DFT results

[DFT-PBEsol] ordered Hf₀.₅Zr₁.₅Pd (space group P4mm): bulk elastic modulus = 139 GPa
[PET-OMAD-S (machine-learned potential)] Hf4Ru3Ir (space group I4/mmm): mean atomic volume = 16.7 Å^3/atom
[hybrid DFT (HSE06)] Mg2Cd2Se3Te (space group Cm), neutral Se vacancy (next to 3 Cd and 1 Mg), 32-atom cell: mean radial displacement of the defect's first coordination shell (positive outward) = -0.271 Å, maximum host-atom displacement = 0.781 Å
[DFT-PBEsol] Yb₃Si₅ (space group P31m), zinc replacing silicon (3-fold site), 1 out of 15: density of states within about 0.4 eV of the Fermi energy = 3.216 states/eV per atom
[DFT (r2SCAN)] wurtzite InP, germanium replacing phosphorus, 1 out of 18: lattice parameter along the a axis = 4.171 Å, unit-cell parameter c = 6.884 Å, average distance from the impurity site to the 4 nearest atoms = 2.592 Å, per-atom volume change ΔV/V_0 = 0.646 %
[DFT-PBEsol] Tb₂BiO₂ (space group I4/mmm): net magnetic moment μ = 2.38 μ_B/atom
[hybrid DFT (HSE06)] Ca₂Pt₂Pd₂P₃(100) surface (space group I4̄m2), film 8.2 angstroms in thickness: theoretical band gap E_g = 0.00 eV
[DFT (LDA)] RhPtCuAl (space group F4̄3m), gallium replacing platinum, 1 out of 8: density of states within about 0.4 eV of the Fermi energy = 0.309 states/eV per atom